crystal  case  functional  remark  result
adsorbed CH<sub>3</sub>CH<sub>2</sub>OH on Mo(110) with preadsorbed PF<sub>3</sub> at 3.6 per nm²  1.12 nm² cell  rev-vdW-DF2  -  net Bader charge on the adsorbate 0.07 e; work function change on adsorption -0.45 eV; highest harmonic wavenumber of the adsorbate 3410 cm-1
SiH3(NMe2) adsorbed on bare tetragonal SrTiO3(001), TiO2-ended  coverage 0.83 per nm², intact  r²SCAN+rVV10  the real surface's reconstruction is left out  net Bader charge on the adsorbate 0.29 e; vacuum level shift on adsorption -0.04 eV
adsorbed Al(C<sub>2</sub>H<sub>5</sub>)<sub>3</sub> on Al<sub>3</sub>Sc(111) (mixed Al/Sc termination, I precoverage 5.2 nm⁻²)  1.16 nm² cell  rev-vdW-DF2  -  net Bader charge on the adsorbate -0.07 e; work function change on adsorption 0.38 eV; highest harmonic wavenumber of the adsorbate 2972 cm-1
adsorbed N<sub>2</sub>H<sub>4</sub> on Ru(10-15) with preadsorbed C<sub>2</sub>H<sub>5</sub> at 5.9 per nm²  1.35 nm² cell  rev-vdW-DF2  the layer has a lower arrangement that the search missed; the search may have missed a lower arrangement of the layer  net Bader charge on the adsorbate 0.07 e; work function change on adsorption -0.30 eV; highest harmonic wavenumber of the adsorbate 3428 cm-1
TiCp(NMe2)3 adsorbed on bare C54-TiSi2(001)  coverage 0.64 per nm², intact  r²SCAN+rVV10  partly dissociated, with a bond stretched by over 18%; the thin slab distorts; the surface is metastable, as it has a lower form; at best metastable, as a reacted form is lower in r2SCAN+rVV10; a bond of the surface opens; some Bader basins are ill defined  net Bader charge on the adsorbate -0.33 e
BCl<sub>3</sub> on OCH<sub>3</sub>-functionalized α-cristobalite SiO<sub>2</sub>(101) (4.9 OCH<sub>3</sub> per nm²)  coverage 0.61 per nm², intact  r²SCAN+rVV10  distant slab atoms move, so it may depend on the cell's size; at best metastable, as a reacted form is lower in r2SCAN+rVV10  net Bader charge on the adsorbate -0.02 e; vacuum level shift on adsorption 0.83 eV
atomic H adsorbed on Al-terminated γ-TiAl(110) precovered with 21.2 F per nm²  1.37 nm² cell  rev-vdW-DF2  the surface itself rearranges; the layer rearranges into a lower form than its reference; an adsorbed state may be short-lived; may include a further rebuilding of the surface; the layer is metastable  net Bader charge on the adsorbate -0.67 e; work function change on adsorption 0.25 eV; highest harmonic wavenumber of the adsorbate 1979 cm-1
CH<sub>2</sub>CH<sub>2</sub>I on the (111) surface of rhodium precovered with 5.0 iodine atoms per nm²  1.01 nm² cell  rev-vdW-DF2  an adsorbed state may be short-lived  net Bader charge on the adsorbate -0.03 e; work function change on adsorption -0.25 eV; highest harmonic wavenumber of the adsorbate 3052 cm-1
OH adsorbate on Ni<sub>2</sub>Al<sub>3</sub>(10-11), Al-terminated  -  rev-vdW-DF2  -  net Bader charge on the adsorbate -0.94 e; work function change on adsorption (one adsorbate per 1.21 nm²) -0.14 eV; highest harmonic wavenumber of the adsorbate 3603 cm-1
Ni(CH3NC(CH3)NCH2) adsorbed on Ni/Si-terminated NiSi(010) (axes b < a < c)  -  rev-vdW-DF2  -  net Bader charge on the adsorbate -1.38 e; work function change on adsorption (one adsorbate per 1.16 nm²) -1.13 eV; highest harmonic wavenumber of the adsorbate 3063 cm-1
SiBr<sub>2</sub> adsorbed on the Si-terminated NbSi<sub>2</sub>(10-12) surface precovered with 15.6 Si atoms/nm²  1.53 nm² cell  rev-vdW-DF2  the surface itself rearranges; an adsorbed state may be short-lived; the layer has a lower arrangement that the search missed; the layer is metastable  net Bader charge on the adsorbate -0.10 e; work function change on adsorption 0.13 eV; highest harmonic wavenumber of the adsorbate 440 cm-1
AlH(CH3) adsorbed on Al-terminated θ-CuAl2(001) precovered with 3.8 (Cp) per nm²  1.83 nm² cell  rev-vdW-DF2  the surface itself rearranges; an adsorbed state may be short-lived; the search may have missed a lower arrangement of the layer  net Bader charge on the adsorbate 0.30 e; work function change on adsorption 0.04 eV; highest harmonic wavenumber of the adsorbate 3026 cm-1